In2La5As in No. 140, Ge dopant on an As site, 1 in 4 | GGA-PBEsol | density of states within about 0.4 eV of the Fermi level 0.966 states/eV per atom
Bi2TiHf3P2 in No. 156, Ge dopant on a Bi site (next to 6 Hf), 1 in 8 | MGGAC | density of states within about 0.4 eV of the Fermi level 0.387 states/eV per atom
NiBa2P in No. 160 | HISS | density of states within about 0.4 eV of the Fermi level 0.453 states/eV per atom
AlCu6Ag5 in No. 8, neutral Ag vacancy defect (next to 7 Ag and 6 Cu), 36-atom cell | HSE | density of states within about 0.4 eV of the Fermi level 0.223 states/eV per atom
tetragonal AlPt3 in No. 127, Bi dopant on an Al site, 1 in 8 | r²SCAN | density of states within about 0.4 eV of the Fermi level 0.485 states/eV per atom
Y4SeS4 in No. 2 | DFT-LDA | density of states within about 0.4 eV of the Fermi level 0.361 states/eV per atom
Zr3Co2Cu3 in P31m, neutral Cu-on-Zr antisite, 24-atom cell | rev-vdW-DF2 | density of states within about 0.4 eV of the Fermi level 0.759 states/eV per atom
Nb2HfSnS8 in No. 10 | rVV10 | density of states within about 0.4 eV of the Fermi level 0.447 states/eV per atom
BiSb2GaTe6 in P1, As substituting for Te (site 2 of 6), 1 in 18 | DFT-LDA (remark: doubtful: the cells may differ in a second way, such as a distortion that only some of them made, so their differences needn't come from the stated change) | density of states within about 0.4 eV of the Fermi level 0.302 states/eV per atom
NiAu2Zn in P4/mmm | N12 (remark: doubtful) | density of states within about 0.4 eV of the Fermi level 0.414 states/eV per atom
SnSi7 in P21/m, Al substituting for Sn, 12.5% Al | rev-vdW-DF2 | density of states within about 0.4 eV of the Fermi level 0.132 states/eV per atom
RuMoNb6 in No. 139, Au dopant on a Ru site, 1 in 4 | r2SCAN+SOC | density of states within about 0.4 eV of the Fermi level 0.708 states/eV per atom